{"compound": "initially bare TiN(100), with N replaced by 2 O at 5.6 per nm²", "system": "recoil ejection of TiO from the surface, single trajectory, E_recoil = 13.95 eV, TiO with its bridging ligands kicked collectively along the outward normal, 3 Ti–N + 2 Ti–O + 1 O–Ti bonds to the surface, Ti depth 1.77 Å below the top atom, cell area 0.71 nm², 0 K", "method": "r2SCAN molecular dynamics", "largest displacement in the slab (as the TiO comes clear) [Å]": 0.51}
{"compound": "aqueous cleavage of the Si-O bond of SiF3-OSO2OH (a cluster model of SiO2 in sulfuric acid) by HF2⁻", "system": "3 extra explicit H2O, [etchant] = 1 M, associative pathway", "method": "LC-ωPBE-D3(BJ)/SMD//B3LYP-D4", "remark": "this method missed its lab check", "Gibbs energy barrier at 25 °C (largest rise from the reactants or any minimum reached first) [kJ/mol]": 23.8, "log10 of the Eyring rate per bond in s⁻¹ (25 °C, 1 mol/L of etchant)": 8.6}
{"compound": "zinc-blende boron nitride", "system": "vacant boron site (VB), spin state with total moment 1 μB for defect charge -2 and 0 μB for defect charge -3", "method": "HISS", "remark": "this method missed its lab check", "transition level above valence band (-2/-3) [eV]": 3.91, "transition level below conduction band (-2/-3) [eV]": 2.74}
{"compound": "reactant complex of the gas-phase addition Nb((CH3)3CN)(N(CH3)2)3 + CH3OH → Nb((CH3)3CNH)(N(CH3)2)3(CH3O)", "system": "2S+1 = 1", "method": "ωB97X-D3(BJ)", "H-O distance (bond that the reaction breaks) [Å]": 0.98, "H-O Mayer bond order (bond that the reaction breaks)": 0.93, "Nb-O distance (bond that the reaction forms) [Å]": 3.75, "Nb-O Mayer bond order (bond that the reaction forms)": 0.04, "H-N distance (bond that the reaction forms) [Å]": 2.03, "H-N Mayer bond order (bond that the reaction forms)": 0.05}
{"compound": "SiGe (F-43m) with Zn on 6.25% of the Si sites (1.5×10²¹ cm⁻³)", "system": "ordered alloy, periodic array of neutral dopants, at the undoped r2SCAN lattice, no spin-orbit coupling", "method": "TASK on r2SCAN geometries", "remark": "the same calculation in HSE06 missed its lab check", "calculated change in the band gap (undoped host with as many holes in jellium) [eV]": 0.070, "optical effective mass (undoped host with as many holes in jellium) [m_e]": 0.367, "unscreened plasma energy (undoped host with as many holes in jellium) [eV]": 3.32}
{"compound": "alpha-gallia", "system": "oxygen-site sulfur (SO), uncharged defects at 1E20/cm3, mean over crystal directions", "method": "r2SCAN + T-matrix and Boltzmann transport", "remark": "this method missed its lab check", "reduction of the lattice thermal conductivity at 300 K [%]": 10, "added thermal resistivity at 300 K [m K/kW]": 7.1}
{"compound": "H-covered InN(0001)", "system": "reaction Zn(C2H5)2(g) + H* → ZnC2H5* + C2H6(g) (exchange with a surface group; the molecule's C atom bonds to the surface group's H atom, and the rest of the molecule stays on the surface) at a surface In atom, H on three top atoms in four, 1.30 nm² cell", "method": "r2SCAN+rVV10", "remark": "not checked against measurements", "adsorption energy before reaction (negative if bound) [eV]": -1.18, "reaction energy (from the separated reactants to the separated products) [eV]": -1.52}
{"compound": "amorphous HfO2 with 6.7 F/nm²", "system": "ligand transfer F* + CCl4 → Cl* + CFCl3, which hands Cl to a top Hf atom (originally bonded to 5 F and 1 O), lateral cell area of 1.19 nm²", "method": "r2SCAN+rVV10", "remark": "not checked against measurements; one patch of a glass that a learned potential made; the surface is metastable, as it has a lower form", "adsorption energy before reaction (negative if bound) [eV]": -0.78, "reaction energy (from the separated reactants to the separated products) [eV]": -0.02, "reaction energy (from the separated reactants to the adsorbed products, before desorption) [eV]": -0.77, "desorption energy of the gaseous product [eV]": 0.76}
{"compound": "clean Si(001)-(2×1) under +1.5% biaxial strain", "system": "reaction Bi (second layer) + Si (top layer) → Bi (top layer) + Si (second layer) (direct exchange between the top two layers; the two bonded atoms swap places directly, with no adatom or vacancy to help), 2.44 nm² slab cell", "method": "RPBE//r2SCAN+rVV10", "remark": "not checked against measurements; a bare dimer is flat rather than buckled in some state; on this stretched face a flat dimer may be lower", "reaction energy [eV]": -1.23, "reaction energy (to the product, at the best site found) [eV]": -1.43}
{"compound": "a-Ga-Zn-O (cation ratio Ga:Zn = 1:1)", "system": "O atom (bonded to 1 Ga and 2 Zn; 2.50 Å from the defect) at interstitial H (charge +1; as a hydroxyl; nearest metals Ga at 2.4 Å, Zn at 2.6 Å, Ga at 3.2 Å, Zn at 3.4 Å and Zn at 3.6 Å)", "method": "r²SCAN", "remark": "not checked against measurements; a learned potential made the glass; includes a lasting rearrangement of the glass; without the cell's charged background, about 0.2 eV higher per unit of positive charge; with the core hole its sign may differ", "initial-state O 1s binding-energy shift (relative to its element's mean in the defect-free film) [eV]": -0.29, "initial-state O 1s binding-energy shift (relative to the same atom without the defect) [eV]": -0.05}
{"compound": "SiBr2I2 surface species on a Mo5Si3(110) slab with silicon termination", "method": "rev-vdW-DF2", "remark": "this method missed its lab check", "adsorption energy (negative if bound) [eV]": -2.48, "formation energy (against HBr(g), SiH4(g), HI(g) and H2(g)) [eV]": -5.30}
{"compound": "vitreous SrTiO3", "system": "reaction Sr-O + HCl → Sr-Cl + H-O of one molecule with one Sr-O bond, lowest-lying among such bonds considered", "method": "r2SCAN on r2SCAN+rVV10 geometries", "remark": "the same calculation in r2SCAN+rVV10 missed its lab check on reaction energies; a learned potential made the glass; the search is unsure in glasses with a metal; the attacked bond doesn't fully break", "reaction energy (from the free gas and the empty glass, negative if favourable) [eV]": -1.73}
{"compound": "alpha-Al2O3", "space_group": "R-3c", "system": "Cl on O's site next to Ga on Al's site, charge +2, spin 1/2, about C1 symmetry, nucleus: Al with 6 O at 1.83 to 1.98 Å, 1.94 Å from the atom with the most spin", "method": "r2SCAN on HSE06 geometries", "remark": "the isotropic part lacks core polarization", "isotropic ²⁷Al hyperfine coupling a [MHz]": -13.0, "axial ²⁷Al hyperfine coupling b (A∥ = a + 2b) [MHz]": 0.67}
{"compound": "Ru", "space_group": "P63/mmc", "system": "Ti-S pair (Ti on Ru's site and S on Ru's site), 96-site supercell, 3.26 Å apart, on lattice sites 3.79 Å apart, sharing 4 host neighbours", "method": "PBEsol on rescaled r2SCAN geometries", "remark": "the same calculation in r2SCAN missed its lab check on indium's pairs in Cu and Ag; may not be converged with the k-mesh", "binding energy (positive if they attract) [eV]": 0.015}
{"compound": "Si–Si bond oxidation in SiH(SiH3)F-SiH3 (Si cluster model) by aqueous ClO⁻", "system": "stepwise oxidative pathway, 1 M etchant, 3 added explicit waters", "method": "LC-ωPBE-D3(BJ)/SMD//B3LYP-D4", "remark": "this method missed its lab check", "Gibbs energy of the reactant complex relative to the separated reactants (25 °C) [kJ/mol]": 21.9, "Gibbs energy of the intermediate relative to the separated reactants (adduct, 25 °C) [kJ/mol]": 1.1, "Gibbs energy of the second transition state relative to the separated reactants (Si-O forms, Si-Si breaks and O-Cl breaks, 25 °C) [kJ/mol]": 59.6, "Gibbs energy of the product complex relative to the separated reactants (25 °C) [kJ/mol]": -480.5}
{"compound": "amorphous Ga-Zn oxide (Ga:Zn = 1:5)", "system": "Zn atom (bonded to 4 O; 3.49 Å from the defect) at an O vacancy (charge +2; the missing O was bonded to 1 Ga and 2 Zn; nearest metals Zn at 1.8 Å, Zn at 1.8 Å, Ga at 2.9 Å, Zn at 3.1 Å and Zn at 3.5 Å)", "method": "LAK on r2SCAN geometries", "remark": "such values missed their lab check; a learned potential made the glass", "quadrupole coupling C_Q of ⁶⁷Zn [MHz]": 22.3}
{"compound": "amorphous phase of In-Ga-Zn-O with 2:1:2 cation stoichiometry", "system": "Ga atom (bonded to 4 O; to 5 O without the defect; 2.32 Å from the defect) at an O vacancy holding one H (charge +1; as H on metal; the missing O was bonded to 1 Ga and 3 Zn; nearest metals Zn at 2.0 Å, Zn at 2.2 Å, Ga at 2.3 Å, Zn at 2.7 Å and Zn at 3.3 Å)", "method": "r²SCAN", "remark": "not checked against measurements; a learned potential made the glass; without the cell's charged background, about 0.2 eV higher per unit of positive charge; with the core hole its sign may differ", "initial-state Ga 1s binding-energy shift (relative to its element's mean in the defect-free film) [eV]": 0.40, "initial-state Ga 1s binding-energy shift (relative to the same atom without the defect) [eV]": 0.51}
{"compound": "vapor-phase conversion of RhH(CO)3 into RhH2(GeH3)(CO)3 via GeH4 oxidative addition", "method": "ωB97X-D3(BJ)", "Hirshfeld charge on the Rh in the product [e]": 0.17}
{"compound": "B3-type AlN with cation-site occupancies of 8.33% Zn and 8.33% Sn", "system": "zero external stress, random alloy modelled by one Al40Zn4Sn4N48 SQS", "method": "GGA-PBEsol", "remark": "not checked against measurements", "lattice constant a [Å]": 4.437}
{"compound": "cadmium(II) telluride (CdTe)", "system": "cadmium-site tin (SnCd), in the q = +2 charge state", "method": "r²SCAN", "remark": "such values missed their lab check, which had only other elements", "initial-state Te 3d binding-energy shift from the perfect crystal (mean over 4 atoms 2.8 Å from the defect's centre) [eV]": 1.18, "initial-state Cd 3d binding-energy shift from the perfect crystal (mean over 11 atoms 4.7 Å from the defect's centre) [eV]": 0.58}
{"compound": "gas-phase reaction YCp2Br → YCp2 + Br", "method": "a collision-limit estimate on r2SCAN-D4//PBE0-D3(BJ)", "remark": "not checked against measurements", "log10 of an upper bound on the high-pressure rate constant in s⁻¹ (200 °C)": -35.8, "log10 of an upper bound on the high-pressure rate constant in s⁻¹ (300 °C)": -26.7, "log10 of an upper bound on the high-pressure rate constant in s⁻¹ (400 °C)": -20.2}
{"compound": "m-ZrO2(001) surface hydroxylated with 7.5 bridge-bonded OH per nm²", "system": "reaction O-H* + Ta(NtBu)(NEt2)3 → O-Ta(NtBu)(NEt2)2* + HNEt2 (first ligand exchange), 1.07 nm² slab cell", "method": "RPBE//r2SCAN+rVV10", "remark": "r2SCAN+rVV10 missed its lab check on barriers; a lower path may exist; crowded by its periodic images", "activation barrier (from the adsorbed state) [eV]": 1.08, "transition-state energy (relative to the separated reactants) [eV]": 2.16, "reverse barrier (from the adsorbed products) [eV]": 0.65}
{"compound": "adsorbate-free MgO(100)", "system": "ligand transfer O* + TiF4 → O-TiF3* + F*, which hands F to a top Mg atom (originally bonded to 5 O), lateral cell area of 1.41 nm²", "method": "r2SCAN+rVV10", "remark": "the saddle may be that of another motion", "zero-point correction to the activation barrier (from the adsorbed state) [eV]": -0.03, "zero-point correction to the transition-state energy (relative to the separated reactants) [eV]": 0.02}
{"compound": "amorphous phase of In-Ga-Zn-O with 2:1:1 cation stoichiometry", "system": "O atom (bonded to 3 In and 1 Zn; 3.19 Å from the defect) at an O vacancy with one H 3.1 Å away (charge -1; as H on metal; the missing O was bonded to 1 Ga and 2 Zn; the metals nearest to the vacant site are Zn at 1.6 Å, Ga at 1.6 Å, Zn at 2.2 Å, Zn at 2.6 Å and In at 3.3 Å)", "method": "r²SCAN", "remark": "not checked against measurements; a learned potential made the glass; the structure isn't a minimum in HSE06; it may ionize in a larger cell; metals trap two of the electrons, and in HSE06 such forms are almost never as stable as charge +1; without the cell's charged background, about 0.2 eV higher per unit of positive charge; with the core hole its sign may differ", "initial-state O 1s binding-energy shift (relative to its element's mean in the defect-free film) [eV]": -0.64, "initial-state O 1s binding-energy shift (relative to the same atom without the defect) [eV]": -0.39}
{"compound": "β-Si3N4(0001) surface terminated with 6.0 NH2 and 6.0 NH per nm²", "system": "band of the twist of NH2 bonded to Hf and Si (mixed with the N-N stretch of NH2 bonded to Hf and N; wag of NH2 bonded to Hf and N; the higher in wavenumber of 2 such; 2 modes per cell) at the reacting site after the step N-HfCl3* + N2H4 → N-HfCl2(NHNH2)* + HCl (earlier: HfCl4 binds at N-H and loses Cl as HCl), lateral cell size 1.5 nm²", "method": "GGA-PBEsol", "remark": "not checked against measurements; the product may have lower forms", "infrared intensity (per cell, field normal to the surface) [km/mol]": 2.3}
{"compound": "C2H6 on a ScSi(010) surface terminated by both Sc and Si atoms (indexed with c < a < b)", "method": "r2SCAN+rVV10//rev-vdW-DF2", "remark": "the same calculation in rev-vdW-DF2 missed its lab check", "adsorption energy (negative if bound) [eV]": -0.40, "formation energy (against CH4(g) and H2(g)) [eV]": 0.41}
{"compound": "the aqueous cleavage of the Sc-N bond of ScCl2(H2O)-NHSc(OH)2(H2O) (a cluster model of ScN) by acid hydrolysis with H3O⁺", "system": "3 further explicit waters, etchant at 1 mol/L, hydrolysis", "method": "r2SCAN-D4/SMD//B3LYP-D4", "remark": "this method missed its lab check; the metal has fewer neighbors than in many solids, so may react far more easily than its film; the metal may hold too few waters; ωB97M-V's barriers on metals are below measured ones; forms with a further bridge, which can be much lower, were left out", "Gibbs energy barrier at 25 °C (largest rise from the reactants or any minimum reached first) [kJ/mol]": 56.3, "log10 of the Eyring rate per bond in s⁻¹ (25 °C, 1 mol/L of etchant)": 2.9}
{"compound": "H_i migration along the (10-12) twin boundary of WC-structure TaN", "method": "r²SCAN", "remark": "not checked against measurements", "migration barrier (along [1-210]) [eV]": 0.65, "migration barrier (along [10-1-1]) [eV]": 2.50, "migration barrier in the easiest direction minus the bulk's [eV]": -1.49, "migration barrier in the easiest direction minus the bulk's, plus the segregation energy [eV]": -2.80}
{"compound": "gallium monoarsenide (GaAs)", "system": "vacancy-sulfur pair (VGa–SAs), charge 0, spin 1, about Cs symmetry, nucleus: As with 3 Ga at 2.44 to 2.46 Å, with the most spin, mean of 2 alike", "method": "PBEsol on HSE06 geometries", "remark": "the ground state is unsure", "quadrupole coupling eQVzz/h of ⁷⁵As [MHz]": 23.9, "net spin on the atom (in its Voronoi cell) [electrons]": 0.294}
{"compound": "otherwise H-passivated (110) surface of Si", "system": "band of the antisymmetric Si-H stretch of SiH3 bonded to Si (one mode per cell) at the reacting site after the step Si2H6(g) → SiH3* + SiH3* (at two bonded surface atoms (bare Si and bare Ge)), lateral cell size 1.3 nm²", "method": "GGA-PBEsol", "remark": "the product may have lower forms", "harmonic wavenumber [cm-1]": 2133}
{"compound": "interstitial H near the interface of nitrided SiO2 on Si(110)", "system": "9.4 Å into the Si from interface 1, bonded to 2 Si at charge +1, bonded to 1 Si at charge -1", "method": "TASK", "remark": "one site in one model; a metastable level in HSE06; its depth differs with its charge; the same calculation in HSE06 missed its lab check", "transition level above valence band of Si (0/-1) [eV]": 0.61}
{"compound": "AlN(10-10), with one F on each top Al and one H on each top N", "system": "C atom (bonded to 3 H and N; one of 8 alike) of intact adsorbed Hf(NMe2)4, adsorbed at an areal density of 1.08/nm²", "method": "r2SCAN ΔSCF on r2SCAN+rVV10 geometries", "remark": "not checked against measurements", "core-level C 1s binding-energy shift (relative to C bonded to 3 H and N in gaseous Hf(NMe2)4, a mean over 8 such atoms) [eV]": 0.45, "initial-state part of the C 1s shift (relative to C bonded to 3 H and N in gaseous Hf(NMe2)4, a mean over 8 such atoms) [eV]": 1.27, "final-state (screening) part of the C 1s shift (relative to C bonded to 3 H and N in gaseous Hf(NMe2)4, a mean over 8 such atoms) [eV]": -0.82}